DFT results

* monoclinic hafnia (#14), Mg_{Hf}–Sr_{Hf} complex: HSE06 (remark: the host may rearrange around Mg_Hf–Sr_Hf(-2)) metastable transition level above valence band (-1/-2) 1.08 eV, metastable transition level below conduction band (-1/-2) 4.61 eV, metastable transition level above valence band (-2/-3) 2.31 eV, metastable transition level below conduction band (-2/-3) 3.38 eV